r2SCAN+U+rVV10 predicts that CoSnF7 (R-3) has a maximum magnetic moment on an individual atom of 2.97 Bohr magnetons, a saturation magnetisation μ_0M_s of 0.00 T and an energy by which FM order is favored over the best competing order of -2.6 meV per magnetic atom.
r2SCAN gives Cr5B2 (Pmmn) a maximum magnetic moment on an individual atom of 2.38 Bohr magnetons, a saturation magnetisation μ_0M_s of 0.00 T, a magnitude of the spin polarization at the Fermi level of 0.00 % and an energy by which FM order is favored over the best competing order of -167 meV per magnetic atom.